compound	case	theory	result
intermediate of the gas-phase reaction CoCp(CO)2 + Si(OCH3)(OSiH3)3 → Co(CH3O)(CO)2 + Si(OSiH3)3(cyclo[CHCHCHCHCH])	singlet, with both the old and the new bonds; second reactant: a molecular model of a methoxy group; surface modeled: silica	ωB97X-D3(BJ)	ΔS with respect to the free reactants at 298 K and 1 bar -264.8 J/(mol K); q_Hirshfeld (first reactant fragment) 0.39 e
the reactant complex of the gas-phase protolysis TaBr5 + (CH3)2NNH2 → Ta(CH3N(CH3)NH)Br4 + HBr	singlet	ωB97X-D3(BJ)	ΔS with respect to the free reactants at 298 K and 1 bar -176.4 J/(mol K); q_Hirshfeld (first reactant fragment) -0.22 e
reactant complex of the gas-phase abstraction Rh(MeCp)(chd) + Cl → Rh(cyclo[C(CH2)CHCHCHCH])(chd) + HCl	doublet; chd: 1,3-cyclohexadiene	ωB97X-D3(BJ)	ΔS with respect to the free reactants at 298 K and 1 bar -112.5 J/(mol K); additional inter-reactant Rh–Cl bond distance 2.30 Å; Mayer bond order of the additional Rh–Cl bond between the two reactants 0.82; q_Hirshfeld (first reactant fragment) 0.37 e; spin density summed over the first reactant's atoms 0.93
product complex of the gas-phase abstraction Rh(MeCp)(chd) + O → Rh(cyclo[C(CH2)CHCHCHCH])(chd) + OH	triplet; chd: 1,3-cyclohexadiene	ωB97X-D3(BJ)	ΔS with respect to the free reactants at 298 K and 1 bar -118.6 J/(mol K); additional inter-reactant Rh–O bond distance 1.94 Å; Mayer bond order of the additional Rh–O bond between the two reactants 0.85; q_Hirshfeld (first reactant fragment) 0.41 e; spin density summed over the first reactant's atoms 1.85
gas-phase intermediate of the ligand exchange MoF5 + Al(N(CH3)2)3 → Mo(N(CH3)2)F4 + Al(N(CH3)2)2F	doublet, before the old bond breaks but after the new one forms	ωB97X-D3(BJ)	ΔS with respect to the free reactants at 298 K and 1 bar -198.5 J/(mol K); q_Hirshfeld (first reactant fragment) -0.10 e; spin density summed over the first reactant's atoms 0.99
reactant complex of the gas-phase abstraction Co(Me-amd)2 + CH3 → Co(CH3NC(CH2)NCH3)(Me-amd) + CH4	quintet; Me-amd: N,N'-dimethylacetamidinate	ωB97X-D3(BJ)	ΔS with respect to the free reactants at 298 K and 1 bar -96.9 J/(mol K); q_Hirshfeld (first reactant fragment) -0.02 e; spin density summed over the first reactant's atoms 3.04
an intermediate of the gas-phase ligand exchange WH(O)2Cl + BH3 → WH2(O)2 + BH2Cl	singlet, whose only reacting bonds are the old W-Cl and the new W-H, off the path	ωB97X-D3(BJ)	ΔS with respect to the free reactants at 298 K and 1 bar -132.2 J/(mol K); additional inter-reactant O–B bond distance 1.36 Å; Mayer bond order of the additional O–B bond between the two reactants 1.11; q_Hirshfeld (first reactant fragment) -0.07 e
pre-reactive complex for gas-phase ligand exchange between TaH3Cl2 and BH3 to form TaH4Cl and BH2Cl	multiplicity: singlet	ωB97X-D3(BJ)	ΔS with respect to the free reactants at 298 K and 1 bar -162.6 J/(mol K); additional inter-reactant Ta–B bond distance 2.20 Å; Mayer bond order of the additional Ta–B bond between the two reactants 0.65; additional inter-reactant Ta–H bond distance 2.01 Å; Mayer bond order of the additional Ta–H bond between the two reactants 0.31; additional inter-reactant H–B bond distance 1.27 Å